DFT results

monoclinic gallium bismuth sulfide (GaBiS$_{2}$) [P2/c]; PET-OMat-S (machine-learned potential); lowest zone-center optical phonon frequency (negative if imaginary) 33.44 cm-1
rhombohedral InAl$_{3}$P$_{2}$Sb$_{2}$ [R3m]; optB88-vdW; elastic tensor component C$_{13}$ 29.75 GPa; elastic tensor component C$_{33}$ 116.4 GPa; elastic tensor component C$_{44}$ 27.50 GPa; Poisson's ratio from the Hill-averaged bulk and shear moduli 0.265; empirical-model Hv 4.815 GPa; aggregate compressional wave velocity V$_{P}$ 5.096 km s⁻¹